Simulation summary

compound & symmetry & system & theory & result \\
\hline
CuSn4S8 & F-43m, No. 216 & - & DFT (r2SCAN) & crystal density 4.56 g/cm^3; formation energy with respect to competing phases 22 meV/atom; atomization energy per atom 3.58 eV atom⁻¹; electronic density of states at the Fermi level N(EF) 0.23 per eV per atom \\
Li7W5O16 & P-1, No. 2 & - & r²SCAN+U & crystal density 6.61 g/cm^3; formation energy with respect to competing phases 90 meV/atom \\
V2Sb & Pmmn, No. 59 & no spin & DFT (r2SCAN) & crystal density 7.54 g/cm^3; atomization energy per atom 4.09 eV atom⁻¹; electronic density of states at the Fermi level N(EF) 0.624 per eV per atom \\
Zr7NbN8 & Fm-3m, No. 225 & - & DFT (r2SCAN) & crystal density 7.37 g/cm^3; formation energy with respect to competing phases 41 meV/atom; atomization energy per atom 7.12 eV atom⁻¹; electronic density of states at the Fermi level N(EF) 0.34 per eV per atom \\
K2Cu2HfSe4 & C2/m & - & DFT (r2SCAN) & crystal density 5.56 g/cm^3; formation energy with respect to competing phases 1 meV/atom; atomization energy per atom 4.03 eV atom⁻¹ \\
CsCu2In9 & P6/mmm, No. 191 & - & r²SCAN+rVV10 & crystal density 7.02 g/cm^3; formation energy with respect to competing phases 48 meV/atom; atomization energy per atom 2.83 eV atom⁻¹; electronic density of states at the Fermi level N(EF) 0.43 per eV per atom \\
Sc2ZrBC3 & P4/mmm, No. 123 & no spin & DFT (r2SCAN) & crystal density 4.43 g/cm^3; atomization energy per atom 6.90 eV atom⁻¹; electronic density of states at the Fermi level N(EF) 0.275 per eV per atom \\
PtPb2 & I4/mcm, No. 140 & - & DFT (PBEsol) & crystal density 14.54 g/cm^3; formation energy with respect to competing phases 21 meV/atom; electronic density of states at the Fermi level N(EF) 0.49 per eV per atom \\